First-principles data

## BiSbSe2Te, ultrathin sheet
HSE06 results
remark: doubtful: it includes the strain energy of another functional's geometry
enthalpy of mixing from the two-dimensional end members Bi2Se2Te and Sb2Se2Te of the same structure type: -3.529 meV/atom

## Bi4Sb2Se6Te3, ultrathin sheet
MACE-MPA-0 (machine-learned potential) results
remark: doubtful: the cell and its end members may not have kept one structure
enthalpy of mixing from the two-dimensional end members Bi2Se2Te and Sb2Se2Te of the same structure type: -5.981 meV/atom